Computed values

crystal & system & theory & remark & result \\
\hline
oxygen vacancy in amorphous InGaZnO$_4$ & 168-atom supercell, sample 2 & r2SCAN meta-GGA & a learned potential made the glass; not checked against measurements; the RPA puts such levels lower in energy & transition level below conduction band (+2/0, between each charge's most stable site) -0.50 eV \\
O interstitial in amorphous In-Ga-Zn-O (In:Ga:Zn = 3:1:1) & at a site where it rests at charge 0 as a peroxide ion, with O bonded to In at 2.16 Å, In at 2.19 Å, and O bonded to In at 2.16 Å, In at 2.19 Å, Zn at 2.48 Å & r2SCAN meta-GGA & a learned potential made the glass; not checked against measurements, and a related check on crystals missed; a single hole may be bound too weakly; one site in one model & transition level below conduction band (0/-1) 0.62 eV; transition level below conduction band (-1/-2) 0.55 eV; transition level above valence band (0/-1) 0.44 eV; transition level above valence band (-1/-2) 0.51 eV \\
amorphous indium zinc oxide (In:Zn = 1:5 in atomic ratio) with interstitial oxygen & at a site where it rests at charge 0 as a peroxide ion, with O bonded to Zn at 1.96 Å, Zn at 2.01 Å, Zn at 2.17 Å, and O bonded to Zn at 2.05 Å, In at 2.20 Å & HSE06 hybrid DFT & a learned potential made the glass; not checked against measurements, and a related check on crystals missed; the RPA puts such levels lower in energy; one site in one model & transition level below conduction band (0/-2) 0.58 eV \\
substitutional Cl at the O site in a-InGaZnO with In:Ga:Zn = 1:4:1 & in place of an O atom that had three Ga nearest neighbors at 1.88, 1.89 and 2.00 Å & HISS & a learned potential made the glass; not checked against measurements; one site in one model; may include the glass's own relaxation; the ion has left its site, so it's more like an interstitial near a neutral vacancy; includes a lasting rearrangement of the glass & transition level below conduction band (+1/-1) -0.13 eV \\
F dopant at the O site of amorphous In-Ga-O with cation ratio In:Ga = 2:1 & in place of an O atom that was bonded to four In atoms at 2.12, 2.15, 2.24 and 2.26 Å & r2SCAN meta-GGA & a learned potential made the glass; not checked against measurements; one site in one model; in a larger cell the conduction band may take its electrons & transition level below conduction band (+1/-1) -1.26 eV \\
missing oxygen atom in amorphous In-Zn oxide with an In-to-Zn atomic ratio of 2:1 & 168-atom supercell, sample 5 & HISS & a learned potential made the glass; not checked against measurements; corrected for the glass's own relaxation & transition level below conduction band (+2/0, between each charge's most stable site) -0.23 eV \\
N on O's site in amorphous In-Ga oxide (In:Ga = 1:1) & at an O site originally bonded to Ga at 1.89 Å, Ga at 1.92 Å, In at 2.16 Å, Ga at 2.20 Å & HSE06 (relaxed in HSE06) & a learned potential made the glass; not checked against measurements, and a related check on crystals missed; one site in one model & transition level below conduction band (0/-1) 1.16 eV; transition level above valence band (0/-1) 1.67 eV \\
N dopant at the O site of amorphous In-Ga-O with cation ratio In:Ga = 1:5 & in place of an O atom that was bonded to four Ga atoms at 1.89, 1.93, 2.06 and 2.28 Å & HSE06 hybrid DFT & a learned potential made the glass; not checked against measurements, and a related check on crystals missed; a single hole may be bound too weakly; one site in one model & transition level below conduction band (0/-1) 1.39 eV; transition level above valence band (0/-1) 1.76 eV \\
amorphous indium zinc oxide (In:Zn = 1:3 in atomic ratio) with interstitial hydrogen & averaged across sites & r2SCAN meta-GGA & a learned potential made the glass; not checked against measurements; the RPA puts such levels lower in energy; some of its traps are shallow in r2SCAN, and may ionise in a larger cell & transition level below conduction band (+1/-1) -1.15 eV; transition level below conduction band (+1/-1, after any downhill hop at each charge) -1.13 eV; transition level below conduction band (+1/-1, counting only the hydride at -1) -1.26 eV \\
N dopant at the O site of amorphous In-Zn-O with cation ratio In:Zn = 1:2 & O site originally coordinated by two Zn at 2.02 and 2.04 Å and two In at 2.09 and 2.16 Å & DD-PBE0 & a learned potential made the glass; not checked against measurements, and a related check on crystals missed; one site in one model & transition level below conduction band (+1/-1) 0.73 eV; transition level above valence band (+1/-1) 2.00 eV \\
substitutional N at the O site in a-InGaZnO with In:Ga:Zn = 2:1:2 & O site, original bond lengths 1.90 Å (Ga), 2.04 Å (In), 2.11 Å (In) & HSE06 (relaxed in HSE06) & a learned potential made the glass; not checked against measurements, and a related check on crystals missed; one site in one model & transition level below conduction band (+1/0) 0.68 eV; transition level below conduction band (0/-1) 1.26 eV; transition level above valence band (+1/-1) 1.29 eV; transition level above valence band (+1/0) 1.58 eV; transition level above valence band (0/-1) 1.00 eV \\
H interstitial in amorphous In-Ga-Zn-O (In:Ga:Zn = 2:2:1) & 168-atom supercell, sample 7 & DD-PBE0 & a learned potential made the glass; not checked against measurements & transition level below conduction band (+1/-1, between each charge's most stable site, counting only the hydride at -1) -0.47 eV; transition level below conduction band (+1/-1, between each charge's most stable site) -0.11 eV \\
interstitial O$_2$ in amorphous InGaZnO_x (In:Ga:Zn = 3:2:1) & next to a cavity, relaxed structure at charge 0: triplet O$_2$ bound to In through one O at 2.50 Å, second O not metal-bound & DD-PBE0 & a learned potential made the glass; not checked against measurements, and a related check on crystals missed; one site in one model & transition level below conduction band (0/-2) 1.14 eV; transition level below conduction band (0/-1) 1.48 eV; transition level below conduction band (-1/-2) 0.81 eV \\